Computed values

Compound; Symmetry; Case; Functional; Result
monoclinic Mn3CrO8; P2/m; -; r2SCAN+U; net magnetic moment μ 0.4 μB/atom
rhombohedral MnTcO3; R3c; transition: Néel; PBE force theorem, Monte Carlo; Néel temperature from the magnetic force theorem 576 K
cubic KBaRe2O6; Fm-3m; -; r2SCAN meta-GGA; net magnetic moment μ 0.0 μB/atom
RuP4; P-1; -; r2SCAN+rVV10; formation enthalpy -0.5 eV per atom
monoclinic Mn2WF7; C2/m; -; DFT-LDA; magnetic polarisation J (μ_0M) from DFT-LDA 0.00 T
monoclinic AcNi2Sn2; C2/m; -; r2SCAN meta-GGA; "G-modulus 33 GPa; Young's modulus 87 GPa"
tetragonal Na6Ba10W5O28; I-4; -; HSE06 hybrid DFT; net magnetic moment μ 0.0 μB/atom
orthorhombic NaLaTc2O6; Pmc2_1; -; r2SCAN meta-GGA; net magnetic moment μ 0.0 μB/atom